## SiO₂ in non-crystalline form, one H2 molecule, bottleneck geometry for a single cell: centre to nearest atom of the empty glass 2.6 Å, ring composition 9 Si and 9 O, shortest guest–glass separation H···O 2.39 Å
PBE0-D3(BJ) on r²SCAN+rVV10 geometries results
remark: not checked against measurements; a learned potential made the glass; one of the path's saddles is unconfirmed, so the barrier may be too low
energy barrier for permeation from the gas phase to the highest saddle point on the most favourable path through the glass: -0.04 eV
migration barrier from the lowest-energy site to the highest saddle point on the most favorable path through the glass: 0.10 eV